MgCdZn₂O₄ (Pm, No. 6) by PBE → mean distance d_avg of the 3 nearest atoms from the Zn site 1.997 Å